First-principles data

tetragonal InAlP$_{2}$ in P$\bar{4}$m2, K at an interstitial site | DFT (r2SCAN) | nearest-neighbor K-Al distance (charge state +1): 2.72 Å